Calculated properties

With r2SCAN+rVV10 with HSE06 band edges, we obtain for an iridium(001)/calcium carbonate (10$\bar{1}$4) stack an n-SBH of 4.43 eV.